PET-OMat-S (machine-learned potential) run on TiPtNi2Si4 (Pm), -3% uniaxial strain along [001] finished: volume = 13.8 Å³/atom
GGA-PBEsol run on Al2Hf2Ni3Rh (P3m1) finished: volume = 14.5 Å³/atom
rev-vdW-DF2 run on Al2GeMgO6 (P-3m1) finished: volume = 10.7 Å³/atom
PET-OMat-S (machine-learned potential) run on Ag3Cu2NiSn2 (R3m), pressure: 16 GPa finished: volume = 14.8 Å³/atom